PBE gives B20 MnSi in P213 a net magnetic moment of 0.49 μB per atom. In experiments on it, the saturation moment per atom is 0.2 μB (B20, spontaneous moment per Mn; helimagnetic in zero field).